Calculated properties

Compound  Symmetry  System  Theory  Remark  Result
tetragonal Sn₄AuNi (1 0 1) surface  P4/mmm, tetragonal  3.7 Å film  PBEsol+DMFT  -  largest lasting moment of a d shell in the paramagnet 0.062 μB; largest instantaneous moment of a d shell 0.963 μB; mass enhancement of the quasiparticles 1.092
tetragonal Cr₂CuTe₄  I4₁/amd, tetragonal  -  PBEsol+DMFT  -  largest lasting moment of a d shell in the paramagnet 3.335 μB; largest instantaneous moment of a d shell 3.554 μB
cubic CoV  Pm-3m, cubic  -  PBEsol+DMFT  -  largest lasting moment of a d shell in the paramagnet 0.755 μB; largest instantaneous moment of a d shell 1.962 μB; mass enhancement of the quasiparticles 2.095
orthorhombic Zn₅Pt₅La₂  Pmmm, orthorhombic  Co incorporated on the Pt sublattice (next to 6 Zn), 1 in 10  PBEsol+DMFT  -  largest lasting moment of a d shell in the paramagnet 0.701 μB; largest instantaneous moment of a d shell 1.484 μB
tetragonal ordered Hf₀.₈Ti₀.₂C (1 0 0) surface  I4/m, tetragonal  3.6 Å film  PBEsol+DMFT  -  largest lasting moment of a d shell in the paramagnet 0.315 μB; largest instantaneous moment of a d shell 1.474 μB; mass enhancement of the quasiparticles 1.149
cubic RuCaBa₂O₆  Fm-3m, cubic  -  PBEsol+DMFT  not the ground state  largest lasting moment of a d shell in the paramagnet 1.386 μB; largest instantaneous moment of a d shell 2.077 μB
orthorhombic Co₃FeGe  Cmcm, orthorhombic  -  PBEsol+DMFT  -  largest lasting moment of a d shell in the paramagnet 2.463 μB; largest instantaneous moment of a d shell 2.692 μB
TiMnFe4  F-43m  neutral Mn vacancy, 24-atom cell  PBEsol+DMFT  -  largest lasting moment of a d shell in the paramagnet 3.348 μB; largest instantaneous moment of a d shell 3.559 μB
monoclinic VMoS₂Se₂  Pm, monoclinic  neutral Se vacancy (site 1 of 4), 24-atom cell  PBEsol+DMFT  -  largest lasting moment of a d shell in the paramagnet 0.313 μB; largest instantaneous moment of a d shell 1.851 μB
orthorhombic CrGe₂ (0 0 1) surface  Pnma, orthorhombic  4.1 Å film  PBEsol+DMFT  -  largest lasting moment of a d shell in the paramagnet 3.595 μB; largest instantaneous moment of a d shell 3.809 μB
monoclinic Cr₂Y₂C₃  C2/m, monoclinic  -  PBEsol+DMFT  -  largest lasting moment of a d shell in the paramagnet 0.249 μB; largest instantaneous moment of a d shell 1.871 μB; mass enhancement of the quasiparticles 1.186
ilmenite-type ZnSiO3  R-3  Fe substituting for Zn, 1 in 8  PBEsol+DMFT  -  largest lasting moment of a d shell in the paramagnet 3.860 μB; largest instantaneous moment of a d shell 3.878 μB
tetragonal AlCuAg₂Se₄  I-4, tetragonal  -  PBEsol+DMFT  -  largest lasting moment of a d shell in the paramagnet 0.024 μB; largest instantaneous moment of a d shell 0.402 μB
CoCu5Al  I4mm  (100) surface, 3.9 Å film  PBEsol+DMFT  -  largest lasting moment of a d shell in the paramagnet 1.780 μB; largest instantaneous moment of a d shell 1.934 μB
Fe11Si5  Pm-3m  Sb substituting for Fe (next to 8 Fe), 1 in 22  PBEsol+DMFT  -  largest lasting moment of a d shell in the paramagnet 2.409 μB; largest instantaneous moment of a d shell 2.650 μB
AlZr₃C₂ MAX phase  -  Mo incorporated on the Al sublattice, 1 in 6  PBEsol+DMFT  -  largest lasting moment of a d shell in the paramagnet 0.269 μB; largest instantaneous moment of a d shell 1.846 μB
monoclinic Ni₂CoSe₄ (0 1 0) surface  C2/m, monoclinic  5.4 Å film  PBEsol+DMFT  -  largest lasting moment of a d shell in the paramagnet 0.299 μB; largest instantaneous moment of a d shell 1.493 μB; mass enhancement of the quasiparticles 1.336
monoclinic IrFe₂ (0 0 1) surface  C2/m, monoclinic  5.8 Å film  PBEsol+DMFT  -  largest lasting moment of a d shell in the paramagnet 2.576 μB; largest instantaneous moment of a d shell 2.818 μB
monoclinic AgRhTe₄  P2/m, monoclinic  -  PBEsol+DMFT  -  largest lasting moment of a d shell in the paramagnet 0.037 μB; largest instantaneous moment of a d shell 1.149 μB; mass enhancement of the quasiparticles 1.018
rhombohedral Cr₂Ti₂CN₃  R-3m, rhombohedral  -  PBEsol+DMFT  -  largest lasting moment of a d shell in the paramagnet 2.298 μB; largest instantaneous moment of a d shell 2.773 μB
tetragonal NiCo₅NbTa  P4/mmm, tetragonal  -  PBEsol+DMFT  -  largest lasting moment of a d shell in the paramagnet 0.229 μB; largest instantaneous moment of a d shell 1.727 μB
cubic VAg₃Se₄  P-43m, cubic  -  PBEsol+DMFT  -  largest lasting moment of a d shell in the paramagnet 0.110 μB; largest instantaneous moment of a d shell 1.746 μB
tetragonal Pt₂CoW (1 0 0) surface  I4/mmm, tetragonal  3.8 Å film  PBEsol+DMFT  -  largest lasting moment of a d shell in the paramagnet 1.675 μB; largest instantaneous moment of a d shell 1.905 μB
rhombohedral CoIrZr₂  R-3m, rhombohedral  -  PBEsol+DMFT  -  largest lasting moment of a d shell in the paramagnet 0.821 μB; largest instantaneous moment of a d shell 1.552 μB
tetragonal Pt₆MnY  P4/mmm, tetragonal  Zn incorporated on the Pt sublattice (next to 4 Mn and 8 Pt), 1 in 24  PBEsol+DMFT  -  largest lasting moment of a d shell in the paramagnet 4.054 μB; largest instantaneous moment of a d shell 4.144 μB
tetragonal GaPtIrMn  I-4m2, tetragonal  Al incorporated on the Ga sublattice, 1 in 8  PBEsol+DMFT  -  largest lasting moment of a d shell in the paramagnet 3.776 μB; largest instantaneous moment of a d shell 3.906 μB
tetragonal CrW₂TiN₂ (1 1 0) surface  P4mm, tetragonal  4.2 Å film  PBEsol+DMFT  -  largest lasting moment of a d shell in the paramagnet 0.198 μB; largest instantaneous moment of a d shell 1.899 μB; mass enhancement of the quasiparticles 1.166
Zr3PtNi2Zn3  P-62m  (10-10) surface, 12.0 Å film  PBEsol+DMFT  -  largest lasting moment of a d shell in the paramagnet 0.051 μB; largest instantaneous moment of a d shell 1.030 μB; mass enhancement of the quasiparticles 1.046
rhombohedral CuCo  R3m, rhombohedral  -  PBEsol+DMFT  -  largest lasting moment of a d shell in the paramagnet 0.894 μB; largest instantaneous moment of a d shell 1.619 μB
monoclinic CoSc₅  C2/m, monoclinic  -  PBEsol+DMFT  -  largest lasting moment of a d shell in the paramagnet 0.213 μB; largest instantaneous moment of a d shell 1.433 μB; mass enhancement of the quasiparticles 1.057
RbFe2Te3  Cmcm  -  PBEsol+DMFT  -  largest lasting moment of a d shell in the paramagnet 1.723 μB; largest instantaneous moment of a d shell 2.312 μB
Mo5B2P  I4/mcm  -  PBEsol+DMFT  -  largest lasting moment of a d shell in the paramagnet 0.142 μB; largest instantaneous moment of a d shell 1.740 μB; mass enhancement of the quasiparticles 1.109